tetragonal Ti4Pt4In2BiSb (space group I-4), uniaxial strain ε = +4.5% along [110] by PET-OMAD-S (machine-learned potential) -> strain energy 18.74 meV per atom, uniaxial normal stress (compression negative) 6.612 GPa
Ruddlesden-Popper Sr2TiO4 (space group I4/mmm), +1.2% shear strain between [110] and [001] by DFT-PBEsol -> strain energy 0.424 meV per atom, shear stress component 0.846 GPa